At the WC level, BaPb₂ (space group P6/mmm, #191) shows a N(E) within ~0.2 eV of EF of 0.629 states/eV per atom and an average electron speed at the Fermi level of 5.792 10⁵ m/s.
At the PET-MAD-S 1.6 (machine-learned potential) level, ordered Sn₀.₄₃₇₅Ge₀.₄₃₇₅Si₀.₁₂₅ (space group P3m1, #156) (-2% biaxial strain parallel to (101̄0)) shows a strain energy of 7.162 meV atom⁻¹ and an avg. in-plane stress (+ = tension) of -2.176 GPa.
At the PBEsol+SOC level, Nb2Co7 (space group C2/m) (+1.6% biaxial strain in the (100) plane) shows a net spin moment of 0.67 μB/atom.
At the MACE-MPA-0 (machine-learned potential) level, Ta₃Nb₄Co₆ (space group R3̄m, #166) (+0.75% biaxial strain parallel to (0001)) shows a strain energy of 1.928 meV atom⁻¹ and an avg. in-plane stress (+ = tension) of 2.842 GPa.